First-principles data

crystal & symmetry & functional & result \\
\hline
FeAg$_{3}$F$_{7}$ & Cm & r²SCAN+U & effective valence band density of states (300 K) 4.3e+20 cm⁻³; VB1–VB2 splitting in the spin channel of the VBM 0.34 eV; energy separation between the spin-up and spin-down valence-band maxima 0.31 eV \\
CuZr$_{3}$Sc$_{3}$Te$_{2}$ & P-62m & r²SCAN & electric field gradient (EFG) V$_{zz}$ at tellurium nuclei -5.34 ×10²¹ V/m²; EFG asymmetry parameter η at the Te site 0.00 \\
Pd$_{3}$ScLa$_{2}$Ge$_{4}$ & P-4m2 & r²SCAN & shear elastic modulus 39.2 GPa; Young's modulus (Y) 104 GPa; Poisson ratio (ν) 0.33; crystallographic density D$_{x}$ 7.58 g/cc; B 104 GPa; universal anisotropy index (5G_V/G$_{R}$ + K$_{V}$/K$_{R}$ − 6) 0.25 \\
NiFeHf$_{2}$ & P4/mmm & r²SCAN & CIELAB lightness L* 74; CIELAB a* -3; CIE 1976 b* coordinate 4; chroma (C*$_{ab}$) 5 \\
Rb$_{2}$MnSO$_{4}$F$_{3}$ & P2$_{1}$/c & r²SCAN+U & ΔH$_{f}$ -2.42 eV per atom \\
NaCeSn2Br8 & P2/m & r²SCAN+U & ΔH$_{f}$ -1.43 eV per atom \\
NiCoYB$_{2}$ & I-4m2 & r²SCAN & per-atom electron population of the occupied Y(4d) states 2.0; occupied Y 4d band center relative to the Fermi level -3.48 eV; per-atom electron population of the occupied Co(3d) states 7.8; occupied Co 3d band center relative to the Fermi level -2.58 eV; per-atom electron population of the occupied Ni(3d) states 8.7; occupied Ni 3d band center relative to the Fermi level -3.29 eV \\
Cs3InPu2Br9 & C2/m & r²SCAN+rVV10 & magnetisation μ$_{0M}$ 0.21 T; spin polarisation at the Fermi level 100 % \\